First-principles data

According to optB88-vdW//rev-vdW-DF2, the reaction W(CO)6(g) + 18 HCHO(g) → W(s) + 6 C2H6(g) + 12 CO2(g) (remark: this method missed its lab check, putting depositions too far uphill) has a reaction energy without zero-point or thermal corrections of -24.82 eV, a reaction free energy at 200 °C with each gas at 1 bar of -21.09 eV, a reaction free energy at 300 °C with each gas at 1 bar of -20.58 eV and a reaction free energy at 400 °C with each gas at 1 bar of -20.06 eV. According to RPBE//rev-vdW-DF2, the reaction Ni(EtCp)2(g) + 28 O3(g) → Ni(s) + 14 CO2(g) + 9 H2(g) + 28 O2(g) (remark: this method missed its lab check, putting depositions too far uphill) has a reaction energy without zero-point or thermal corrections of -96.29 eV, a reaction free energy at 200 °C with each gas at 1 bar of -111.47 eV, a reaction free energy at 300 °C with each gas at 1 bar of -114.41 eV and a reaction free energy at 400 °C with each gas at 1 bar of -117.31 eV.